Computed values

compound  symmetry  method  result
tetragonal K2HgBr2F2  I4/mmm, #139  r2SCAN+rVV10  computed E_g^dir 3.11 eV; computed E_gap with SO coupling 2.38 eV
orthorhombic K2CdTe2  Ibam, #72  r2SCAN+rVV10  energy above the convex hull 0.0 meV atom⁻¹; cohesion energy 2.66 eV atom⁻¹; crystallographic density D_x 3.96 g/cm3; formation energy with SOC -1.020 eV atom⁻¹
monoclinic ZnMnGa4S8  C2, #5  DFT (r2SCAN)  ΔE_f -0.9 eV atom⁻¹
rhombohedral BaFeF6  R-3m, #166  r2SCAN+U  μ_0M 0.42 T; spin polarization of the density of states at the Fermi level 100 %